vdW-DF3-opt2 gives GaBAl4N6 (Cm, No. 8) a hole effective mass (harmonic mean over directions) of 0.642 m0.
DFT (r2SCAN) predicts that LaLuTa2O8 (C2) has a V/N of 12.8 Å³/atom.
PET-MAD-S 1.6 (machine-learned potential) predicts that Rh3AsP (I2_12_12_1, No. 24) has a V/N of 14.7 Å³/atom.
MACE-MPA-0 (machine-learned potential) gives Ta2ZnO6 (P4_2/mnm, No. 136) (remark: without LO-TO splitting) a top zone-centre optical mode of 854 cm-1.